First-principles data

Compound & Space group & observed & Functional & Result \\
\hline
SnSiO4 & C222_1, No. 20 & - & DFT-PBE & ρ 3.344 g cm⁻³; ⟨d_NN⟩ 1.693 Å; unit-cell parameter a 7.430 Å; b-axis lattice constant 7.442 Å; c lattice constant 7.572 Å; average Sn-site bond length (4 nearest neighbors) 1.957 Å \\
Sc3Si6N11 & P4bm, No. 100 & - & DFT-PBEsol & ρ 3.357 g cm⁻³; ⟨d_NN⟩ 1.781 Å; unit-cell parameter a 9.696 Å; c lattice constant 4.814 Å; Sc-site bond distance averaged over the first neighbor shell 2.329 Å \\
PtNiAs & P4/nmm & - & DFT-PBEsol & ρ 12.99 g cm⁻³; ⟨d_NN⟩ 2.407 Å; unit-cell parameter a 3.738 Å; c lattice constant 6.016 Å; average Pt-site bond length (13 nearest neighbors) 2.873 Å \\
SiC (silicon carbide) & R3m, No. 160 & SiC (6H, P63mc): density = 3210 kg/m³ (300 K) & DFT-PBE & ρ 3.047 g cm⁻³; ⟨d_NN⟩ 1.828 Å; unit-cell parameter a 2.881 Å; c lattice constant 36.47 Å; average C-site bond length (4 nearest neighbors) 1.764 Å \\